First-principles data

Crystal & Symmetry & Case & Theory & Result \\
\hline
Nb5Se2 & I4/mmm & sheet, 1 layer & HSE06+D3(BJ) & D(E) averaged from about 0.2 eV below to about 0.2 eV above E$_F$ 0.597 states/eV per atom \\
Co$_5$Pd$_3$ & P3m1 & - & PBEsol & D(E) averaged from about 0.2 eV below to about 0.2 eV above E$_F$ 0.910 states/eV per atom; spin polarization near the Fermi level -61.31 %; maximum local spin moment 1.853 μ_B \\